formula; space group; system; method; density of electronic states g(E) within roughly 0.2 eV on either side of the Fermi level [states/eV per atom]
PdRu3Si3Zr2; #38; -; HSE12s; 0.499
Hf2Ga5; P4/mbm; (100) surface, 9.3 Å film; LDA; 0.730